formula & space group & system & theory & Seebeck coefficient with 10¹⁹ electrons per cm³ at 300 K, with scattering in proportion to the density of states [μV/K] & Seebeck coefficient with 10¹⁹ holes per cm³ at 300 K, with scattering in proportion to the density of states [μV/K] \\
\hline
BaCdTe$_2$ (barium cadmium telluride) & No. 62 & temperature: 300, bands: hse06, doping: 19 & Boltzmann transport with scattering in proportion to the density of states (r²SCAN's bands fitted to HSE06's, with spin-orbit coupling) & -79 & 189 \\
CuZnPS4 & I-4 & temperature: 300, doping: 19 & scattering in proportion to the density of states in r²SCAN & -407 & 306 \\
Hf$_2$SnN$_4$ (hafnium tin nitride) & No. 227 & temperature: 300, bands: hse06, doping: 19 & Boltzmann transport with scattering in proportion to the density of states (r²SCAN's bands fitted to HSE06's, with spin-orbit coupling) & -61 & 269 \\
Au$_3$NbTe$_4$ (gold niobium telluride) & No. 215 & temperature: 300, bands: hse06, doping: 19 & Boltzmann transport with scattering in proportion to the density of states (r²SCAN's bands fitted to HSE06's, with spin-orbit coupling) & -470 & 170 \\